Simulation summary

1. hcp Sc (P63/mmc): PBEsol density of states within about 0.2 eV of the Fermi level 1.909 states/eV per atom, mean Fermi velocity 2.481 10⁵ m/s, Drude plasma energy (mean over directions) 3.940 eV, Drude plasma energy (in the basal plane) 3.219 eV, Drude plasma energy (along c) 5.085 eV, resistivity times mean free path, ρλ (mean over directions) 8.739 10⁻¹⁶ Ω m²
2. Ti2AlC MAX phase (P63/mmc): PW91 density of states within about 0.2 eV of the Fermi level 0.338 states/eV per atom